DFT results

Q: What does r2SCAN with spin-orbit coupling, by independent particles and with the shift to HSE06's gap, at 589 nm give for Pb2Ti3O8 (C2/m) (gap: HSE06, wavelength: 589, thickness: 500)?
A: The real part of the refractive index at 589 nm including spin-orbit effects (provided the direct gap exceeds the photon energy) is 2.42 and the birefringence Δn at 589 nm for a photon energy below the direct gap with spin-orbit coupling included is 0.090.

Q: What does r2SCAN with spin-orbit coupling, by independent particles and with the shift to HSE06's gap, at 589 nm give for Tl2AlF5 (P4/mmm) (gap: HSE06, wavelength: 589, thickness: 500)?
A: The real part of the refractive index at 589 nm including spin-orbit effects (provided the direct gap exceeds the photon energy) is 1.74 and the birefringence Δn at 589 nm for a photon energy below the direct gap with spin-orbit coupling included is 0.053.